formula	system	theory	remark	result
monoclinic (P21/c) Hf0.5Zr0.5O2 with Al on 3.12% of the cation sites, Y on 3.12% of the cation sites and compensating vacancies on 1.56% of the O sites	stress-free, one quasi-random Hf15Zr15AlYO63 cell	HSE06 on r2SCAN+rVV10 geometries	not checked against measurements	energy relative to the polar Pca21 phase -58.0 meV per formula unit
M-phase (P21/c) ZrO<sub>2</sub> (-101) film with 10 layers of metal ions and vacuum on both sides	bare	LDA on r2SCAN+rVV10 geometries	not checked against measurements	surface energy (mean of both faces) 1.52 J/m2; energy relative to the bulk monoclinic (P21/c) phase 334.7 meV per cation; magnitude of the difference between its faces' vacuum levels 0.00 eV
clean (-111) face of HfO<sub>2</sub> in the monoclinic phase	Cl atom (bonded to Si; Cl-Si 2.12 Å) of intact adsorbed SiCl4, coverage 0.76 per nm²	PBEsol ΔSCF on r2SCAN+rVV10 geometries	its lab check passed, but had no case like this; at best metastable, as a reacted form is lower	core-level Cl 2p3/2 binding energy (from the vacuum level of the adsorbate-free surface, calibrated to one measured line) 203.81 eV
clean Ru(0001) surface	reaction MoCl5 → MoCl4* + Cl* at a full inhibitor layer of trimethoxy(propyl)silane (bound by Si(nPr)(OMe)3 → SiC6H15O3* + ½ H2; 1.9 per nm²), 1.57 nm² cell	r2SCAN+rVV10	an unconfirmed saddle; the inhibitors move aside, over an unknown barrier	Bader charge of the reacting Ru atom at the transition state 0.13 e; Bader charge of the reacting Mo atom at the transition state 1.46 e; Bader charge of the reacting Cl atom at the transition state -0.54 e
(001)-oriented silicon (2×1 surface, bare apart from the active site)	band of the Si-Cl stretch of Cl bonded to Si (mixed with the motion of the slab's own bonds; one mode per cell) at the reacting site before the step Cl* + H* → HCl(g) (at the two atoms of one dimer (Si-Cl and Ge-H)), 2.4 nm² cell	r2SCAN+rVV10	-	harmonic wavenumber 518 cm-1; harmonic wavenumber with D in place of H 531 cm-1
low-density a-InGaZnO<sub>4</sub> model with ρ = 5.53 g·cm⁻³	O atom (bonded to 2 In and 1 Zn; 2.84 Å from the defect) at an O vacancy holding two H (charge +2; as one H on metal and a hydroxyl; the missing O was bonded to 1 In, 1 Ga and 1 Zn; nearest metals Zn at 1.9 Å, In at 2.1 Å, Ga at 2.7 Å, Zn at 3.4 Å and Zn at 3.4 Å)	r²SCAN	such values missed their lab check; a learned potential made the glass; the sign means little, as η is near 1	quadrupole coupling C_Q of ¹⁷O 3.49 MHz; field-gradient asymmetry η 0.94
a 4-atom Ru cluster on α-cristobalite SiO2(101) with 4.9 NH2 per nm²	lowest heaped or upright form	r2SCAN+rVV10	may include a change of the surface itself; the surface is metastable, as it has a lower form	shortest Ru-Ru distance within the cluster 2.24 Å; shortest distance to a surface N atom 2.17 Å; net Bader charge on the cluster -0.13 e; net Hirshfeld spin moment on the cluster 2.0 μB; adhesion energy against the free cluster frozen in this shape (positive if bound) 2.52 eV
the gas-phase ion-pair formation e⁻ + SiEt(OMe) → Si(OMe)⁺ + C2H5⁻ + e⁻	-	B2GP-PLYP-D3(BJ)//ωB97X-D3(BJ)	not checked against measurements	thermochemical threshold energy at 0 K 9.36 eV
(Al, W)-codoped t-Hf<sub>0.5</sub>Zr<sub>0.5</sub>O<sub>2</sub> (P42/nmc) with dopants on 12.5% and 6.25% of cation sites, respectively	stress-free, one quasi-random Hf13Zr13Al4W2O64 cell	GGA-PBEsol	not checked against measurements; the tetragonal cell is distorted, and is tetragonal only on average	mean optical permittivity 5.22
In-Ga-Zn oxide (amorphous, 3:1:2 metal atomic ratio)	O atom (bonded to 2 In, 1 Ga and 1 Zn at 1.93 to 2.20 Å), defect-free, quenched sample 7	HSE06 on r2SCAN geometries	such values missed their lab check; a learned potential made the glass	quadrupole coupling C_Q of ¹⁷O 1.07 MHz
c-In<sub>2</sub>O<sub>3</sub>	phosphorus incorporated on the oxygen sublattice (PO), charge +5, P relaxed off the site, like an interstitial beside a vacancy, no free-carrier scattering	r2SCAN + T-matrix and Boltzmann transport	this method missed its lab check on dopants that give free carriers; the defect's scattering is probably a little low; may not be converged in the phonon mesh; rough, as an atom is too loosely held to be harmonic	lattice thermal conductivity at 300 K (1e17 defects/cm³) 13.4 W/(m K); lattice thermal conductivity at 300 K (1e18 defects/cm³) 13.0 W/(m K); lattice thermal conductivity at 300 K (1e19 defects/cm³) 10.7 W/(m K); lattice thermal conductivity at 300 K (1e20 defects/cm³) 5.48 W/(m K)
HF adsorbed on Mo(321) precovered with 10.8 F per nm²	1.11 nm² cell	rev-vdW-DF2	this method missed its lab check on clean surfaces; it binds differently on the clean surface	change in adsorption energy from the clean surface (positive if weaker) 0.31 eV
amorphous Ga2O3	O atom (bonded to 3 Ga; 2.86 Å from the defect) at interstitial H (charge -1; as H on metal; nearest metals Ga at 1.6 Å, Ga at 2.4 Å, Ga at 2.6 Å, Ga at 2.9 Å and Ga at 2.9 Å)	HSE06 on r2SCAN geometries	such values missed their lab check; a learned potential made the glass; the structure isn't a minimum in HSE06; usually not the lowest form at this charge	quadrupole coupling C_Q of ¹⁷O 3.34 MHz
dissociative electron attachment to gas-phase OsOF<sub>4</sub> yielding O⁻ and OsF<sub>4</sub>	-	ωB97M-V//ωB97X-D3(BJ)	not checked against measurements; a ground state's spin is unsure	thermochemical threshold energy at 0 K 3.10 eV
CH2CCH2 adsorbed on Si-terminated tetragonal WSi2(112)	-	detailed balance with unit sticking on rev-vdW-DF2	this method missed its lab check on binding energies	log10 of the desorption rate constant in s⁻¹ (200 °C) -2.8; log10 of the desorption rate constant in s⁻¹ (300 °C) 0.8; log10 of the desorption rate constant in s⁻¹ (400 °C) 3.3
single Al atom on suspended pristine single-layer h-BN, 6% biaxial tension applied	where it lands	r2SCAN+rVV10	-	Bader charge of Al 0.51 e; Hirshfeld moment of Al 0.45 μB; net spin moment 1 μB; shortest Al-N distance 2.27 Å; shortest Al-B distance 2.43 Å
Ti(NH<sub>2</sub>)(HI)I<sub>3</sub> on the mixed nitrogen/titanium-terminated TiN (100) surface	-	RPBE//rev-vdW-DF2	the same calculation in rev-vdW-DF2 missed its lab check; a pose with a barely broken bond is lower; some starts fell apart, so it may be short-lived	formation energy (against Ti(s), HI(g), NH3(g) and H2(g)) -4.42 eV
bulk Ge (Fd-3m) containing B_Ge defects at a site fraction of 0.463% (2.0×10²⁰ cm⁻³)	periodic array of neutral dopants, at the undoped r2SCAN lattice, no spin-orbit coupling, conduction band edge taken at L	r²SCAN	not checked against measurements	Fermi level below the valence band edge 0.152 eV; Fermi level below the conduction band edge 0.592 eV
EI fragmentation ZrCl(NH<sub>2</sub>)<sub>2</sub> + e⁻ → [NH<sub>2</sub>]⁺ + ZrCl(NH<sub>2</sub>) + 2e⁻ (gas phase)	-	PBE0-D3(BJ)//ωB97X-D3(BJ)	not checked against measurements; a ground state's spin is unsure	thermochemical threshold energy at 0 K 15.55 eV
gas-phase electron-impact dissociative ionization ClO<sub>3</sub> + e⁻ → O⁺ + ClO<sub>2</sub> + 2e⁻	-	PBE0-D3(BJ)//ωB97X-D3(BJ)	not checked against measurements	thermochemical threshold energy at 0 K 15.47 eV
electron-induced heterolytic cleavage MoH<sub>2</sub>Cl<sub>4</sub> → MoHCl<sub>4</sub>⁺ + H⁻ with isomerization of the cation in the gas phase	-	CCSD(T)//ωB97X-D3(BJ)	not checked against measurements; some of this molecule's thresholds have a large triples correction; the neutral has a lower form	thermochemical threshold energy at 0 K 9.09 eV
fragmentation of adsorbed Al(CH<sub>3</sub>)<sub>2</sub>I into Al(CH<sub>3</sub>)I and CH<sub>3</sub> adspecies on Al-terminated Al<sub>3</sub>Ta(110)	-	RPBE//rev-vdW-DF2	this method puts whole depositions too far uphill	reaction energy (each species adsorbed separately) 0.07 eV
bare Cu(100)	ordered monolayer of the thiol C6H6S (R-SH → RS* + ½ H2, R = phenyl), 5.26 molecules per nm², 2 per cell	rev-vdW-DF2	this kind of calculation missed its lab check; without the metal adatoms that real thiolates bind; such changes were mostly too negative	change in work function on coating -1.61 eV
rs-Ga<sub>0.75</sub>Sc<sub>0.25</sub>N with 4.17 cation% La	stress-free, one quasi-random Ga34Sc12La2N48 cell	r2SCAN+rVV10	-	volume per cation site 21.66 Å³